With HSE06 on r2SCAN geometries, we obtain for an H on metal at an O vacancy holding two H (charge 0) in amorphous In-Ga-Zn oxide (In:Ga:Zn = 1:2:1) (remark: such values missed their lab check, which had only other elements; a learned potential made the glass; some sites include a lasting rearrangement of the glass) a ²H nuclear quadrupole coupling constant C_Q (mean absolute value, 8 sites) of 0.059 MHz, an unsigned quadrupolar coupling C_Q of the ²H nucleus, lowest value among 8 sites of 0.041 MHz, a largest ²H NMR quadrupolar coupling magnitude C_Q in a set of 8 sites of 0.080 MHz and a spread (1 s.d.) in the absolute value of the nuclear quadrupole coupling constant C_Q of ²H among 8 sites of 0.014 MHz. Calculations on a hydroxyl's H at interstitial H (charge -1; with two electrons trapped on metals) in amorphous InGaZnO4 with a low mass density of 5.24 g cm⁻³ with HSE06 on r2SCAN geometries (remark: such values missed their lab check, which had only other elements; a learned potential made the glass; some sites may ionize in a larger cell; some sites aren't minima in HSE06; most sites include a lasting rearrangement of the glass; most sites are probably less stable than at charge +1) yield a ²H nuclear quadrupole coupling constant C_Q (mean absolute value, 32 sites) of 0.265 MHz, an unsigned quadrupolar coupling C_Q of the ²H nucleus, lowest value among 32 sites of 0.168 MHz, a largest ²H NMR quadrupolar coupling magnitude C_Q in a set of 32 sites of 0.319 MHz, a spread (1 s.d.) in the absolute value of the nuclear quadrupole coupling constant C_Q of ²H among 32 sites of 0.042 MHz, an avg. absolute ²H QCC (C_Q, 3 sites, attached O bonded to 1 Ga + 1 Zn) of 0.270 MHz and an avg. absolute ²H QCC (C_Q, 6 sites, attached O bonded to 2 In + 1 Zn) of 0.291 MHz. With LAK on r2SCAN geometries, we obtain for an H on metal at an O vacancy holding two H (charge 0) in non-crystalline In–Ga–Zn oxide with [In]:[Ga]:[Zn] = 1:3:2 (remark: such values missed their lab check, which had only other elements; a learned potential made the glass; some sites aren't minima in HSE06; some sites include a lasting rearrangement of the glass) a ²H nuclear quadrupole coupling constant C_Q (mean absolute value, 12 sites) of 0.077 MHz, an unsigned quadrupolar coupling C_Q of the ²H nucleus, lowest value among 12 sites of 0.041 MHz, a largest ²H NMR quadrupolar coupling magnitude C_Q in a set of 12 sites of 0.101 MHz and a spread (1 s.d.) in the absolute value of the nuclear quadrupole coupling constant C_Q of ²H among 12 sites of 0.017 MHz. With HSE06 on r2SCAN geometries, we obtain for an H on metal at an O vacancy holding one H (charge -1; with two electrons trapped on metals) in amorphous In-Ga-Zn oxide (In:Ga:Zn = 3:1:1) (remark: such values missed their lab check, which had only other elements; a learned potential made the glass; most sites may ionize in a larger cell; some sites include a lasting rearrangement of the glass; most sites are probably less stable than at charge +1) a ²H nuclear quadrupole coupling constant C_Q (mean absolute value, 9 sites) of 0.063 MHz, an unsigned quadrupolar coupling C_Q of the ²H nucleus, lowest value among 9 sites of 0.044 MHz, a largest ²H NMR quadrupolar coupling magnitude C_Q in a set of 9 sites of 0.092 MHz and a spread (1 s.d.) in the absolute value of the nuclear quadrupole coupling constant C_Q of ²H among 9 sites of 0.017 MHz. Calculations on a hydroxyl's H at interstitial H (charge -1; with two electrons trapped on metals) in amorphous In-Ga oxide (In:Ga = 1:5) with LAK on r2SCAN geometries (remark: such values missed their lab check, which had only other elements; a learned potential made the glass; some sites include a lasting rearrangement of the glass; most sites are probably less stable than at charge +1) yield a ²H nuclear quadrupole coupling constant C_Q (mean absolute value, 8 sites) of 0.231 MHz, an unsigned quadrupolar coupling C_Q of the ²H nucleus, lowest value among 8 sites of 0.150 MHz, a largest ²H NMR quadrupolar coupling magnitude C_Q in a set of 8 sites of 0.304 MHz and a spread (1 s.d.) in the absolute value of the nuclear quadrupole coupling constant C_Q of ²H among 8 sites of 0.051 MHz. With r²SCAN, we obtain for a hydroxyl's H at interstitial H (charge +1) in In-Zn-O in the amorphous phase (In:Zn at. ratio 5:1) (remark: such values missed their lab check, which had only other elements; a learned potential made the glass) a ²H nuclear quadrupole coupling constant C_Q (mean absolute value, 8 sites) of 0.226 MHz, an unsigned quadrupolar coupling C_Q of the ²H nucleus, lowest value among 8 sites of 0.176 MHz, a largest ²H NMR quadrupolar coupling magnitude C_Q in a set of 8 sites of 0.308 MHz and a spread (1 s.d.) in the absolute value of the nuclear quadrupole coupling constant C_Q of ²H among 8 sites of 0.045 MHz. Calculations on an H on metal at an O vacancy holding two H (charge +2) in non-crystalline In–Ga–Zn oxide with [In]:[Ga]:[Zn] = 1:1:4 with HSE06 on r2SCAN geometries (remark: such values missed their lab check, which had only other elements; a learned potential made the glass) yield a ²H nuclear quadrupole coupling constant C_Q (mean absolute value, 4 sites) of 0.051 MHz, an unsigned quadrupolar coupling C_Q of the ²H nucleus, lowest value among 4 sites of 0.043 MHz, a largest ²H NMR quadrupolar coupling magnitude C_Q in a set of 4 sites of 0.062 MHz and a spread (1 s.d.) in the absolute value of the nuclear quadrupole coupling constant C_Q of ²H among 4 sites of 0.008 MHz. Calculations on a hydroxyl's H at interstitial H (charge +1) in non-crystalline In–Ga–Zn oxide with [In]:[Ga]:[Zn] = 3:1:2 with r²SCAN (remark: such values missed their lab check, which had only other elements; a learned potential made the glass; some sites aren't minima in HSE06; some sites include a lasting rearrangement of the glass) yield a ²H nuclear quadrupole coupling constant C_Q (mean absolute value, 22 sites) of 0.242 MHz, an unsigned quadrupolar coupling C_Q of the ²H nucleus, lowest value among 22 sites of 0.105 MHz, a largest ²H NMR quadrupolar coupling magnitude C_Q in a set of 22 sites of 0.305 MHz, a spread (1 s.d.) in the absolute value of the nuclear quadrupole coupling constant C_Q of ²H among 22 sites of 0.049 MHz, a size of the quadrupole coupling C_Q of ²H (mean over the 3 sites where its O is bonded to 2 In) of 0.245 MHz and an avg. absolute ²H QCC (C_Q, 7 sites, attached O bonded to 2 In + 1 Zn) of 0.245 MHz. With r²SCAN, we obtain for a hydroxyl's H at interstitial H (charge +1) in non-crystalline In–Ga–Zn oxide with [In]:[Ga]:[Zn] = 5:1:3 (remark: such values missed their lab check, which had only other elements; a learned potential made the glass; some sites aren't minima in HSE06; some sites include a lasting rearrangement of the glass) a ²H nuclear quadrupole coupling constant C_Q (mean absolute value, 16 sites) of 0.228 MHz, an unsigned quadrupolar coupling C_Q of the ²H nucleus, lowest value among 16 sites of 0.180 MHz, a largest ²H NMR quadrupolar coupling magnitude C_Q in a set of 16 sites of 0.301 MHz, a spread (1 s.d.) in the absolute value of the nuclear quadrupole coupling constant C_Q of ²H among 16 sites of 0.047 MHz, an avg. absolute ²H QCC (C_Q, 6 sites, attached O bonded to 2 In + 1 Zn) of 0.246 MHz and a size of the quadrupole coupling C_Q of ²H (mean over the 5 sites where its O is bonded to 3 In) of 0.220 MHz. With r²SCAN, we obtain for an H on metal at an O vacancy holding one H (charge +1) in In-Zn-O in the amorphous phase (In:Zn at. ratio 2:1) (remark: such values missed their lab check, which had only other elements; a learned potential made the glass; some sites include a lasting rearrangement of the glass) a ²H nuclear quadrupole coupling constant C_Q (mean absolute value, 6 sites) of 0.060 MHz, an unsigned quadrupolar coupling C_Q of the ²H nucleus, lowest value among 6 sites of 0.048 MHz, a largest ²H NMR quadrupolar coupling magnitude C_Q in a set of 6 sites of 0.066 MHz and a spread (1 s.d.) in the absolute value of the nuclear quadrupole coupling constant C_Q of ²H among 6 sites of 0.007 MHz. Calculations on a hydroxyl's H at interstitial H (charge -1; with two electrons trapped on metals) in amorphous In-Ga-Zn oxide (In:Ga:Zn = 4:2:3) with HSE06 on r2SCAN geometries (remark: such values missed their lab check, which had only other elements; a learned potential made the glass; most sites may ionize in a larger cell; some sites include a lasting rearrangement of the glass; most sites are probably less stable than at charge +1) yield a ²H nuclear quadrupole coupling constant C_Q (mean absolute value, 23 sites) of 0.230 MHz, an unsigned quadrupolar coupling C_Q of the ²H nucleus, lowest value among 23 sites of 0.117 MHz, a largest ²H NMR quadrupolar coupling magnitude C_Q in a set of 23 sites of 0.292 MHz, a spread (1 s.d.) in the absolute value of the nuclear quadrupole coupling constant C_Q of ²H among 23 sites of 0.050 MHz, an avg. absolute ²H QCC (C_Q, 3 sites, attached O bonded to 1 Ga + 1 Zn) of 0.187 MHz and a size of the quadrupole coupling C_Q of ²H (mean over the 4 sites where its O is bonded to 2 In) of 0.229 MHz. Calculations on an H on metal at an O vacancy holding one H (charge -1; with two electrons trapped on metals) in non-crystalline In–Ga–Zn oxide with [In]:[Ga]:[Zn] = 5:1:6 with r²SCAN (remark: such values missed their lab check, which had only other elements; a learned potential made the glass; most sites may ionize in a larger cell; some sites aren't minima in HSE06; some sites include a lasting rearrangement of the glass; most sites are probably less stable than at charge +1) yield a ²H nuclear quadrupole coupling constant C_Q (mean absolute value, 12 sites) of 0.063 MHz, an unsigned quadrupolar coupling C_Q of the ²H nucleus, lowest value among 12 sites of 0.036 MHz, a largest ²H NMR quadrupolar coupling magnitude C_Q in a set of 12 sites of 0.095 MHz and a spread (1 s.d.) in the absolute value of the nuclear quadrupole coupling constant C_Q of ²H among 12 sites of 0.018 MHz. With HSE06 on r2SCAN geometries, we obtain for a hydroxyl's H at an O vacancy holding two H (charge +2) in Ga2O3 with an amorphous structure (remark: such values missed their lab check, which had only other elements; a learned potential made the glass) a ²H nuclear quadrupole coupling constant C_Q (mean absolute value, 4 sites) of 0.208 MHz, an unsigned quadrupolar coupling C_Q of the ²H nucleus, lowest value among 4 sites of 0.157 MHz, a largest ²H NMR quadrupolar coupling magnitude C_Q in a set of 4 sites of 0.249 MHz and a spread (1 s.d.) in the absolute value of the nuclear quadrupole coupling constant C_Q of ²H among 4 sites of 0.040 MHz. With HSE06 on r2SCAN geometries, we obtain for an H on metal at an O vacancy holding one H (charge -1; with two electrons trapped on metals) in amorphous In-Ga oxide (In:Ga = 3:1) (remark: such values missed their lab check, which had only other elements; a learned potential made the glass; most sites may ionize in a larger cell; some sites include a lasting rearrangement of the glass; most sites are probably less stable than at charge +1) a ²H nuclear quadrupole coupling constant C_Q (mean absolute value, 9 sites) of 0.073 MHz, an unsigned quadrupolar coupling C_Q of the ²H nucleus, lowest value among 9 sites of 0.055 MHz, a largest ²H NMR quadrupolar coupling magnitude C_Q in a set of 9 sites of 0.096 MHz and a spread (1 s.d.) in the absolute value of the nuclear quadrupole coupling constant C_Q of ²H among 9 sites of 0.014 MHz. Calculations on an H on metal at an O vacancy holding two H (charge 0) in In-Ga-O in the amorphous phase (In:Ga at. ratio 2:1) with LAK on r2SCAN geometries (remark: such values missed their lab check, which had only other elements; a learned potential made the glass) yield a ²H nuclear quadrupole coupling constant C_Q (mean absolute value, 4 sites) of 0.042 MHz, an unsigned quadrupolar coupling C_Q of the ²H nucleus, lowest value among 4 sites of 0.031 MHz, a largest ²H NMR quadrupolar coupling magnitude C_Q in a set of 4 sites of 0.057 MHz and a spread (1 s.d.) in the absolute value of the nuclear quadrupole coupling constant C_Q of ²H among 4 sites of 0.011 MHz. Calculations on a hydroxyl's H at interstitial H (charge -1; with two electrons trapped on metals) in In-Ga-O in the amorphous phase (In:Ga at. ratio 1:2) with r²SCAN (remark: such values missed their lab check, which had only other elements; a learned potential made the glass; some sites may ionize in a larger cell; most sites include a lasting rearrangement of the glass; most sites are probably less stable than at charge +1) yield a ²H nuclear quadrupole coupling constant C_Q (mean absolute value, 8 sites) of 0.259 MHz, an unsigned quadrupolar coupling C_Q of the ²H nucleus, lowest value among 8 sites of 0.219 MHz, a largest ²H NMR quadrupolar coupling magnitude C_Q in a set of 8 sites of 0.293 MHz and a spread (1 s.d.) in the absolute value of the nuclear quadrupole coupling constant C_Q of ²H among 8 sites of 0.024 MHz. Calculations on a hydroxyl's H at interstitial H (charge +1) in non-crystalline In–Ga–Zn oxide with [In]:[Ga]:[Zn] = 10:1:1 with HSE06 on r2SCAN geometries (remark: such values missed their lab check, which had only other elements; a learned potential made the glass; some sites aren't minima in HSE06; some sites include a lasting rearrangement of the glass) yield a ²H nuclear quadrupole coupling constant C_Q (mean absolute value, 15 sites) of 0.236 MHz, an unsigned quadrupolar coupling C_Q of the ²H nucleus, lowest value among 15 sites of 0.120 MHz, a largest ²H NMR quadrupolar coupling magnitude C_Q in a set of 15 sites of 0.284 MHz, a spread (1 s.d.) in the absolute value of the nuclear quadrupole coupling constant C_Q of ²H among 15 sites of 0.049 MHz, a size of the quadrupole coupling C_Q of ²H (mean over the 4 sites where its O is bonded to 2 In) of 0.259 MHz and an avg. absolute ²H QCC (C_Q, 4 sites, attached O bonded to 2 In + 1 Zn) of 0.226 MHz. Calculations on an H on metal at an O vacancy holding one H (charge -1; with two electrons trapped on metals) in amorphous Ga-Zn oxide (Ga:Zn = 5:1) with HSE06 on r2SCAN geometries (remark: such values missed their lab check, which had only other elements; a learned potential made the glass; most sites are probably less stable than at charge +1) yield a ²H nuclear quadrupole coupling constant C_Q (mean absolute value, 6 sites) of 0.095 MHz, an unsigned quadrupolar coupling C_Q of the ²H nucleus, lowest value among 6 sites of 0.067 MHz, a largest ²H NMR quadrupolar coupling magnitude C_Q in a set of 6 sites of 0.111 MHz and a spread (1 s.d.) in the absolute value of the nuclear quadrupole coupling constant C_Q of ²H among 6 sites of 0.018 MHz. Calculations on an H on metal at an O vacancy holding one H (charge -1; with two electrons trapped on metals) in non-crystalline In–Ga–Zn oxide with [In]:[Ga]:[Zn] = 2:1:2 with r²SCAN (remark: such values missed their lab check, which had only other elements; a learned potential made the glass; most sites may ionize in a larger cell; some sites aren't minima in HSE06; some sites include a lasting rearrangement of the glass; most sites are probably less stable than at charge +1) yield a ²H nuclear quadrupole coupling constant C_Q (mean absolute value, 10 sites) of 0.061 MHz, an unsigned quadrupolar coupling C_Q of the ²H nucleus, lowest value among 10 sites of 0.030 MHz, a largest ²H NMR quadrupolar coupling magnitude C_Q in a set of 10 sites of 0.091 MHz and a spread (1 s.d.) in the absolute value of the nuclear quadrupole coupling constant C_Q of ²H among 10 sites of 0.018 MHz.